Calculated properties

- Ga3As2Sb (P31m, trigonal): r2SCAN meta-GGA (remark: doubtful: the gap is so narrow that the bands may be crossed or inverted) calculated minimum direct band gap 0.075 eV
- Ga3InFe2Se8 (C2, monoclinic), spins alternating (001) planes: MS-PBEl calculated minimum direct band gap 0.600 eV
- Zn2HgPb2Se5 (R3m, rhombohedral): HSE06 hybrid DFT calculated minimum direct band gap 1.052 eV
- Mg2GeO4 (Imma): GW (G₀W₀@PBEsol) calculated minimum direct band gap 5.715 eV; vs observed: Mg2GeO4 (spinel, Fd-3m): optical gap = 5.1 eV (film, spectroscopic ellipsometry)
- Hf2K2O5 (C2/m, monoclinic): B3LYP calculated minimum direct band gap 5.502 eV, optical transition energy (median) 11.16 eV
- CdBaPF (P4/nmm, tetragonal): HSE06@PBE calculated minimum direct band gap 1.863 eV
- ordered Cd0.4Hg0.6Te (I-4m2, tetragonal): B3LYP calculated minimum direct band gap 0.554 eV
- bismuthinite (Bi2S3) (Pnma, orthorhombic), +1.5% biaxial strain in the (100) plane: CAM-B3LYP calculated minimum direct band gap 4.604 eV; vs observed: Bi2S3 (Pnma): smallest direct gap = 1.7 eV (electrodeposited film)
- Zn4AlGaO7 (P63/mmc), +3% biaxial strain in the (0001) plane: LC-ωPBE calculated minimum direct band gap 8.629 eV
- AlPS2Se2 (P1, triclinic): DD-RSH-CAM calculated minimum direct band gap 3.685 eV
- Sb2AsS2 (C2/m, monoclinic), +3% biaxial strain in the (100) plane: MN12-SX calculated minimum direct band gap 1.018 eV
- Hg2MgSSe2 (Cmc2_1, orthorhombic): HSE06 hybrid DFT calculated minimum direct band gap 1.296 eV, orientationally averaged effective hole mass (harmonic average) 0.311 m₀
- CH4N2Se (P-421m), +2% biaxial strain in the (001) plane: DD-r2SCANH calculated minimum direct band gap 6.607 eV
- Pb2STe (R3m): vdW-DF calculated minimum direct band gap 0.775 eV
- CdTl2ZnF6 (P4/mmm, tetragonal), at 3 GPa: B1WC calculated minimum direct band gap 5.082 eV
- C10H15N3O8 (P1, triclinic), at 2 GPa: HSE06+D3 calculated minimum direct band gap 5.734 eV